Computed values

Compound & Case & Theory & Remark & Result \\
\hline
amorphous ZnSnO3 & interstitial O & HSE & this method missed its lab check; a learned potential made the glass; only 3 of 6 sites gave a value; often inside a band & spread (1σ) across sites of the vertical defect level above E$_{v}$ for charge 0 to +1 0.11 eV \\
Se$_{0.55}$Ge$_{0.38}$As$_{0.07}$ glass & - & r2SCAN+rVV10 & a learned potential made the glass & c$_{v}$ (harmonic, 100 K) 0.222 J/(g K); c$_{v}$ (harmonic, 150 K) 0.268 J/(g K); c$_{v}$ (harmonic, 200 K) 0.290 J/(g K); c$_{v}$ (harmonic, 250 K) 0.302 J/(g K); c$_{v}$ (harmonic, 300 K) 0.309 J/(g K); c$_{v}$ (harmonic, 400 K) 0.317 J/(g K) \\
As$_{0.33}$Se$_{0.265}$Te$_{0.235}$Si$_{0.17}$ glass & - & a learned potential & - & mass density 4.159 g/cm³; total atom concentration 31.149 atoms/nm³; MCN 2.696 \\
Ge$_{0.43}$Te$_{0.3}$Si$_{0.27}$ glass & - & r2SCAN with HSE06's shift & a learned potential made the glass & n (λ = 1550 nm) 4.251 \\